Relaxed structures from a DFT study of interstitial Ni at the perfect basal screw dislocation in GaN (P63mc)

They can include metastable forms and reference structures, such as a clean host or a free molecule. Learned potentials proposed many of the starting structures, and made any amorphous part.

The defect in the perfect supercell (Ga288N288Ni), relaxed in r2SCAN:
577
Lattice="16.5425 -15.5511 0 16.5425 15.5511 0 0 0 12.7345" pbc="T T T"
N 14.7 -11.005 0.001
Ga 12.861 -10.369 0.001
Ga 18.38 -10.364 -0.001
N 12.865 -8.417 0
N 18.38 -8.413 0.001
Ga 14.702 -7.775 0.001
Ga 20.219 -7.778 0
N 14.705 -5.824 0
N 20.219 -5.826 0
N 25.732 -5.827 0.001
Ga 18.381 -5.187 0.001
Ga 23.894 -5.189 0
N 18.381 -3.235 0
N 23.892 -3.237 0.001
N 29.403 -3.237 0.001
Ga 20.218 -2.597 0
Ga 25.729 -2.598 0.001
N 20.218 -0.645 0.001
N 25.725 -0.645 0.002
Ga 18.381 -0.006 0
Ga 23.889 -0.007 0.001
N 18.38 1.946 -0.001
N 23.891 1.946 0
N 29.398 1.951 0.001
Ga 20.218 2.584 0
Ga 25.728 2.586 0.001
N 14.705 4.538 -0.001
N 20.219 4.535 -0.001
N 25.732 4.538 0.001
Ga 18.38 5.173 -0.001
Ga 23.894 5.174 -0.001
N 12.865 7.131 -0.001
Ga 9.192 7.772 -0.001
Ga 12.865 10.361 0
Ga 14.7 12.953 0.003
N 0.787 -0.673 1.468
N 6.529 -0.648 1.549
Ga 4.74 0.047 1.543
N 15.607 -13.591 1.596
Ga 17.442 -12.944 1.584
N 11.944 -11.009 1.594
N 17.455 -10.997 1.591
Ga 15.616 -10.362 1.594
Ga 21.139 -10.371 1.592
N 10.109 -8.42 1.591
N 15.621 -8.412 1.593
N 21.137 -8.418 1.592
Ga 11.945 -7.778 1.591
Ga 17.46 -7.777 1.593
Ga 22.976 -7.78 1.591
N 6.448 -5.845 1.588
N 11.949 -5.826 1.591
N 17.462 -5.825 1.592
N 22.975 -5.827 1.592
Ga 10.111 -5.189 1.589
Ga 15.624 -5.186 1.591
Ga 21.137 -5.188 1.592
Ga 26.651 -5.189 1.592
N 4.627 -3.285 1.566
N 10.115 -3.236 1.588
N 15.626 -3.234 1.591
N 21.137 -3.236 1.592
N 26.648 -3.236 1.593
Ga 6.447 -2.602 1.58
Ga 11.952 -2.596 1.589
Ga 17.463 -2.596 1.591
Ga 22.974 -2.598 1.592
Ga 28.485 -2.599 1.593
N 11.959 -0.643 1.589
N 17.464 -0.644 1.591
N 22.972 -0.646 1.593
N 28.477 -0.644 1.594
Ga 10.122 -0.006 1.586
Ga 15.627 -0.005 1.59
Ga 21.136 -0.007 1.592
Ga 26.641 -0.006 1.593
Ga 32.102 0.008 1.58
N 10.114 1.949 1.587
N 15.625 1.947 1.59
N 21.136 1.945 1.591
N 26.646 1.947 1.593
N 4.617 1.98 1.582
Ga 6.459 2.607 1.586
Ga 11.952 2.587 1.589
Ga 17.462 2.584 1.591
Ga 22.973 2.583 1.592
Ga 28.482 2.589 1.594
N 11.949 4.54 1.59
N 17.461 4.536 1.591
N 22.976 4.535 1.591
N 6.44 4.554 1.589
Ga 10.112 5.18 1.591
Ga 15.623 5.175 1.591
Ga 21.138 5.172 1.591
Ga 26.648 5.179 1.592
N 10.109 7.133 1.591
N 15.621 7.128 1.592
N 21.141 7.123 1.59
Ga 11.948 7.77 1.592
Ga 17.461 7.761 1.591
Ga 22.981 7.759 1.59
N 11.946 9.723 1.593
N 17.46 9.712 1.59
Ga 15.618 10.347 1.594
Ga 21.15 10.33 1.58
N 15.606 12.296 1.596
Ga 17.451 12.909 1.585
Ni 2.629 -0.857 1.909
N 18.329 -13.497 3.234
Ga 14.69 -12.952 3.191
N 14.7 -11.001 3.189
N 20.215 -11.014 3.182
Ga 12.859 -10.367 3.186
Ga 18.377 -10.368 3.187
N 12.864 -8.415 3.184
N 18.379 -8.416 3.186
N 23.896 -8.416 3.184
Ga 9.19 -7.781 3.183
Ga 14.7 -7.772 3.183
Ga 20.218 -7.779 3.184
N 9.194 -5.829 3.182
N 14.704 -5.821 3.183
N 20.218 -5.826 3.184
N 25.732 -5.827 3.184
Ga 7.355 -5.192 3.181
Ga 12.866 -5.185 3.182
Ga 18.381 -5.187 3.184
Ga 23.894 -5.189 3.184
N 7.359 -3.237 3.18
N 12.87 -3.234 3.181
N 18.381 -3.235 3.183
N 23.892 -3.237 3.184
N 29.403 -3.236 3.187
Ga 3.725 -2.663 3.186
Ga 9.196 -2.598 3.18
Ga 14.707 -2.596 3.182
Ga 20.218 -2.597 3.183
Ga 25.729 -2.599 3.185
N 4 -0.738 3.174
N 9.212 -0.644 3.181
N 14.71 -0.643 3.182
N 20.218 -0.645 3.184
N 25.726 -0.645 3.186
N 31.224 -0.64 3.196
Ga 7.374 -0.012 3.183
Ga 12.873 -0.005 3.181
Ga 18.381 -0.006 3.183
Ga 23.889 -0.007 3.184
Ga 29.385 -0.004 3.188
N 7.358 1.948 3.18
N 12.869 1.948 3.181
N 18.381 1.946 3.183
N 23.891 1.946 3.184
N 29.399 1.951 3.188
Ga 3.677 2.579 3.184
Ga 9.197 2.586 3.181
Ga 14.707 2.586 3.182
Ga 20.218 2.584 3.183
Ga 25.728 2.586 3.185
N 9.193 4.54 3.182
N 14.705 4.538 3.183
N 20.219 4.536 3.183
N 25.732 4.537 3.185
Ga 7.357 5.184 3.184
Ga 12.867 5.178 3.182
Ga 18.381 5.173 3.183
Ga 23.894 5.173 3.184
N 12.865 7.13 3.183
N 18.38 7.125 3.184
N 23.898 7.123 3.183
Ga 9.191 7.772 3.183
Ga 14.704 7.765 3.185
Ga 20.221 7.758 3.183
N 14.701 9.717 3.188
N 20.225 9.708 3.182
Ga 18.381 10.334 3.19
Ga 12.865 10.361 3.185
N 18.379 12.277 3.205
Ga 14.699 12.951 3.187
Ga 1.587 0.173 3.383
N 15.602 -13.59 4.791
Ga 17.421 -12.891 4.834
N 11.944 -11.009 4.778
N 17.446 -10.963 4.795
Ga 21.137 -10.372 4.773
Ga 15.605 -10.348 4.783
N 10.109 -8.419 4.775
N 15.617 -8.403 4.778
N 21.137 -8.418 4.775
Ga 11.945 -7.777 4.776
Ga 17.46 -7.776 4.777
Ga 22.975 -7.78 4.775
N 6.443 -5.839 4.774
N 11.949 -5.826 4.775
N 17.462 -5.824 4.776
N 22.975 -5.827 4.776
Ga 10.111 -5.188 4.774
Ga 15.623 -5.186 4.775
Ga 21.137 -5.187 4.775
Ga 26.65 -5.189 4.776
N 4.614 -3.271 4.797
N 10.115 -3.236 4.772
N 15.626 -3.234 4.774
N 21.137 -3.235 4.775
N 26.647 -3.237 4.777
Ga 6.441 -2.595 4.774
Ga 11.952 -2.596 4.773
Ga 17.463 -2.596 4.775
Ga 22.974 -2.598 4.776
Ga 28.484 -2.598 4.779
N 6.478 -0.643 4.792
N 11.959 -0.643 4.774
N 17.464 -0.644 4.774
N 22.972 -0.645 4.776
N 28.475 -0.644 4.782
Ga 4.634 -0.006 4.786
Ga 10.122 -0.005 4.773
Ga 15.627 -0.005 4.774
Ga 21.136 -0.007 4.775
Ga 26.639 -0.006 4.778
Ga 32.083 0.007 4.819
N 10.115 1.949 4.773
N 15.625 1.948 4.774
N 21.136 1.945 4.775
N 26.645 1.947 4.778
N 4.595 1.951 4.777
Ga 6.439 2.587 4.771
Ga 11.952 2.587 4.773
Ga 17.462 2.585 4.774
Ga 22.973 2.584 4.776
Ga 28.48 2.59 4.779
N 6.433 4.542 4.773
N 11.949 4.54 4.774
N 17.462 4.537 4.775
N 22.975 4.536 4.776
Ga 10.112 5.179 4.774
Ga 15.623 5.175 4.775
Ga 21.138 5.173 4.776
Ga 26.648 5.179 4.776
N 10.109 7.132 4.775
N 15.621 7.126 4.777
N 21.14 7.125 4.776
Ga 11.947 7.77 4.775
Ga 17.46 7.76 4.779
Ga 22.979 7.762 4.774
N 11.945 9.723 4.776
N 17.456 9.709 4.783
Ga 21.145 10.338 4.782
Ga 15.622 10.359 4.777
N 15.616 12.315 4.781
Ga 17.459 12.943 4.776
N 0.826 -0.643 4.886
N 18.374 -13.59 6.379
Ga 14.683 -12.953 6.384
N 14.696 -11.002 6.375
N 20.215 -11.004 6.367
Ga 12.857 -10.367 6.372
Ga 18.382 -10.35 6.382
N 12.864 -8.415 6.368
N 18.381 -8.404 6.372
N 23.894 -8.419 6.366
Ga 9.19 -7.781 6.367
Ga 14.7 -7.771 6.371
Ga 20.221 -7.775 6.367
N 9.194 -5.829 6.366
N 14.705 -5.821 6.368
N 20.219 -5.824 6.367
N 25.731 -5.828 6.367
Ga 7.356 -5.191 6.365
Ga 12.866 -5.186 6.367
Ga 18.381 -5.186 6.367
Ga 23.893 -5.189 6.367
N 7.363 -3.239 6.365
N 12.871 -3.234 6.365
N 18.381 -3.234 6.367
N 23.891 -3.237 6.368
N 29.4 -3.238 6.371
Ga 3.678 -2.603 6.362
Ga 9.198 -2.597 6.365
Ga 14.708 -2.595 6.366
Ga 20.218 -2.597 6.367
Ga 25.728 -2.598 6.369
N 3.671 -0.644 6.36
N 9.213 -0.644 6.369
N 14.711 -0.643 6.365
N 20.218 -0.645 6.367
N 25.724 -0.645 6.37
N 31.204 -0.647 6.4
Ga 1.837 0.007 6.412
Ga 7.38 -0.004 6.37
Ga 12.875 -0.004 6.364
Ga 18.382 -0.006 6.366
Ga 23.888 -0.007 6.368
Ga 29.376 -0.004 6.383
N 12.87 1.949 6.365
N 18.381 1.946 6.366
N 23.89 1.946 6.368
N 7.359 1.952 6.365
N 29.393 1.95 6.375
Ga 3.676 2.594 6.366
Ga 9.197 2.589 6.364
Ga 14.707 2.586 6.366
Ga 20.218 2.584 6.367
Ga 25.727 2.586 6.369
N 9.192 4.542 6.365
N 14.705 4.539 6.367
N 20.219 4.536 6.367
N 25.731 4.539 6.368
Ga 7.353 5.179 6.365
Ga 12.868 5.179 6.366
Ga 18.381 5.173 6.367
Ga 23.893 5.176 6.368
N 12.866 7.132 6.367
N 18.38 7.124 6.369
N 23.896 7.127 6.368
Ga 9.19 7.77 6.366
Ga 14.704 7.77 6.368
Ga 20.218 7.761 6.368
N 14.701 9.723 6.37
N 20.216 9.712 6.37
Ga 12.863 10.36 6.369
Ga 18.381 10.358 6.367
N 18.38 12.315 6.37
Ga 14.695 12.949 6.375
Ga 4.606 -0.006 7.945
N 15.617 -13.599 7.965
Ga 17.455 -12.954 7.973
N 11.942 -11.009 7.963
N 17.457 -11.002 7.965
Ga 15.618 -10.364 7.965
Ga 21.139 -10.368 7.958
N 10.109 -8.419 7.959
N 15.622 -8.413 7.961
N 21.138 -8.416 7.959
Ga 11.945 -7.778 7.96
Ga 17.46 -7.771 7.963
Ga 22.977 -7.779 7.958
N 6.435 -5.831 7.956
N 11.95 -5.826 7.958
N 17.461 -5.821 7.96
N 22.975 -5.827 7.959
Ga 10.112 -5.189 7.957
Ga 15.624 -5.184 7.96
Ga 21.138 -5.187 7.959
Ga 26.649 -5.19 7.96
N 4.599 -3.238 7.955
N 10.118 -3.237 7.955
N 15.626 -3.233 7.958
N 21.136 -3.235 7.959
N 26.646 -3.237 7.961
Ga 6.439 -2.6 7.953
Ga 11.954 -2.596 7.957
Ga 17.464 -2.596 7.958
Ga 22.973 -2.598 7.96
Ga 28.482 -2.599 7.963
N 0.907 -0.644 7.973
N 6.443 -0.644 7.951
N 11.962 -0.643 7.957
N 17.465 -0.644 7.958
N 22.971 -0.645 7.96
N 28.469 -0.646 7.971
Ga 10.127 -0.004 7.955
Ga 15.629 -0.005 7.957
Ga 21.135 -0.007 7.959
Ga 26.636 -0.006 7.965
Ga 32.154 -0.003 7.972
N 15.626 1.947 7.957
N 21.136 1.945 7.959
N 26.642 1.948 7.962
N 4.597 1.95 7.954
N 10.116 1.95 7.955
Ga 6.438 2.589 7.954
Ga 11.953 2.589 7.956
Ga 17.463 2.585 7.958
Ga 22.972 2.585 7.96
Ga 28.477 2.59 7.966
N 6.433 4.542 7.957
N 11.949 4.542 7.957
N 17.461 4.537 7.959
N 22.975 4.536 7.959
Ga 10.112 5.18 7.957
Ga 15.625 5.178 7.958
Ga 21.137 5.174 7.959
Ga 26.647 5.18 7.961
N 10.109 7.133 7.958
N 15.623 7.131 7.959
N 21.139 7.126 7.958
Ga 11.947 7.77 7.959
Ga 17.462 7.768 7.959
Ga 22.976 7.768 7.957
N 11.945 9.723 7.961
N 17.46 9.722 7.959
Ga 15.623 10.361 7.961
Ga 21.139 10.359 7.956
N 15.62 12.316 7.963
Ga 17.46 12.951 7.962
N 20.218 -11.006 9.549
N 23.895 -8.418 9.55
N 9.193 -5.829 9.548
Ga 7.355 -5.191 9.547
Ga 12.868 -5.187 9.55
N 7.361 -3.238 9.543
N 12.873 -3.235 9.547
Ga 3.681 -2.601 9.546
Ga 9.198 -2.598 9.545
Ga 14.709 -2.595 9.549
N 3.681 -0.644 9.528
N 9.207 -0.644 9.542
N 14.714 -0.643 9.549
Ga 1.844 -0.003 9.54
Ga 7.371 -0.005 9.534
Ga 12.88 -0.004 9.546
N 12.872 1.95 9.547
N 18.38 1.946 9.55
N 7.359 1.95 9.543
Ga 3.68 2.592 9.546
Ga 9.197 2.589 9.545
Ga 14.709 2.587 9.549
N 9.192 4.542 9.548
N 14.706 4.539 9.549
N 20.218 4.535 9.55
Ga 7.355 5.181 9.548
Ga 12.869 5.18 9.549
Ga 18.381 5.175 9.55
N 18.381 7.127 9.549
N 23.896 7.129 9.549
Ga 20.219 7.765 9.549
N 20.219 9.717 9.546
N 18.383 12.313 9.549
N 18.382 -13.597 9.554
Ga 14.695 -12.961 9.557
N 14.7 -11.008 9.554
Ga 12.861 -10.369 9.553
Ga 18.381 -10.362 9.553
N 12.866 -8.417 9.551
N 18.381 -8.412 9.552
Ga 9.19 -7.781 9.55
Ga 14.702 -7.775 9.552
Ga 20.22 -7.776 9.551
N 14.706 -5.824 9.551
N 20.219 -5.824 9.551
N 25.731 -5.828 9.551
Ga 18.381 -5.185 9.552
Ga 23.893 -5.189 9.551
N 18.381 -3.234 9.551
N 23.89 -3.237 9.552
N 29.405 -3.236 9.553
Ga 20.218 -2.597 9.551
Ga 25.727 -2.599 9.553
N 20.218 -0.645 9.551
N 25.72 -0.646 9.554
N 31.233 -0.643 9.557
Ga 18.381 -0.006 9.55
Ga 23.886 -0.007 9.552
Ga 29.396 -0.006 9.555
N 23.889 1.946 9.552
N 29.401 1.949 9.554
Ga 20.217 2.584 9.55
Ga 25.725 2.587 9.553
N 25.73 4.539 9.552
Ga 23.892 5.177 9.551
N 12.867 7.132 9.55
Ga 9.191 7.771 9.55
Ga 14.705 7.77 9.551
N 14.703 9.724 9.552
Ga 12.865 10.361 9.552
Ga 18.382 10.358 9.55
Ga 14.7 12.953 9.555
N 15.619 -13.6 11.147
Ga 17.452 -12.943 11.133
N 11.944 -11.009 11.144
N 17.457 -10.996 11.141
Ga 15.617 -10.363 11.144
Ga 21.14 -10.367 11.14
N 10.11 -8.42 11.141
N 15.622 -8.413 11.144
N 21.138 -8.415 11.142
Ga 11.946 -7.779 11.143
Ga 17.461 -7.775 11.144
Ga 22.977 -7.778 11.141
N 6.438 -5.834 11.139
N 11.951 -5.827 11.141
N 17.462 -5.824 11.143
N 22.975 -5.826 11.143
Ga 10.113 -5.189 11.139
Ga 15.624 -5.186 11.143
Ga 21.137 -5.188 11.143
Ga 26.65 -5.19 11.143
N 4.606 -3.248 11.128
N 10.119 -3.238 11.135
N 15.626 -3.234 11.142
N 21.136 -3.236 11.143
N 26.647 -3.237 11.143
Ga 6.443 -2.601 11.135
Ga 11.955 -2.597 11.138
Ga 17.463 -2.596 11.143
Ga 22.973 -2.598 11.144
Ga 28.484 -2.599 11.144
N 0.91 -0.644 11.108
N 6.461 -0.645 11.122
N 11.966 -0.644 11.135
N 17.465 -0.644 11.142
N 22.971 -0.646 11.144
N 28.471 -0.645 11.14
Ga 4.626 -0.006 11.103
Ga 10.133 -0.004 11.128
Ga 15.628 -0.005 11.141
Ga 21.135 -0.007 11.143
Ga 26.638 -0.006 11.142
Ga 32.154 -0.006 11.145
N 15.625 1.948 11.141
N 21.135 1.945 11.143
N 26.644 1.947 11.143
N 4.603 1.95 11.134
N 10.118 1.95 11.135
Ga 6.442 2.591 11.135
Ga 11.955 2.589 11.138
Ga 17.463 2.585 11.142
Ga 22.972 2.584 11.143
Ga 28.48 2.589 11.144
N 6.435 4.544 11.14
N 11.95 4.541 11.14
N 17.462 4.537 11.141
N 22.975 4.536 11.142
Ga 10.113 5.181 11.139
Ga 15.624 5.176 11.141
Ga 21.137 5.173 11.141
Ga 26.648 5.179 11.143
N 10.11 7.133 11.142
N 15.622 7.128 11.141
N 21.14 7.124 11.138
Ga 11.948 7.771 11.142
Ga 17.461 7.763 11.14
Ga 22.977 7.765 11.141
N 11.945 9.723 11.143
N 17.458 9.713 11.137
Ga 15.624 10.36 11.144
Ga 21.142 10.352 11.136
N 15.622 12.316 11.146
Ga 17.464 12.949 11.142
Ga 1.824 0.05 12.65
N 18.378 -13.568 12.726
Ga 14.691 -12.956 12.733
N 20.219 -11.003 12.731
N 23.896 -8.415 12.733
Ga 9.191 -7.782 12.733
N 9.196 -5.83 12.731
Ga 7.358 -5.194 12.73
Ga 12.867 -5.187 12.733
N 7.367 -3.242 12.722
N 12.87 -3.234 12.732
Ga 3.687 -2.622 12.726
Ga 9.202 -2.599 12.726
Ga 14.707 -2.596 12.733
N 3.721 -0.659 12.674
N 9.23 -0.646 12.716
N 14.711 -0.643 12.733
N 31.209 -0.644 12.723
Ga 7.404 -0.001 12.698
Ga 12.874 -0.005 12.731
Ga 29.383 -0.004 12.729
N 12.87 1.949 12.731
N 7.365 1.955 12.724
Ga 3.685 2.596 12.725
Ga 9.202 2.591 12.727
Ga 14.707 2.586 12.733
N 9.195 4.544 12.731
Ga 7.358 5.185 12.729
Ga 12.868 5.178 12.733
N 18.38 7.124 12.732
N 23.897 7.125 12.731
Ga 14.704 7.766 12.733
Ga 20.22 7.756 12.73
N 14.701 9.718 12.732
N 20.222 9.704 12.725
Ga 18.384 10.34 12.728
N 18.383 12.286 12.718
